Simulation summary

A Hf atom (bonded to 4 N, and to 2 O of the surface) of intact adsorbed Hf(NMe2)4 on bare m-HfO2(001) surface (coverage 0.95 per nm²) was studied in HSE06 ΔSCF on r2SCAN+rVV10 geometries (remark: its lab check passed, but had no case like this; the surface is metastable, as it has a lower form; partly dissociated, with a bond stretched by over 18%; includes a rearrangement of the slab; less sure for a transition metal in a compound), where its Hf 4f7/2 BE shift from the substrate signal equals -1.08 eV.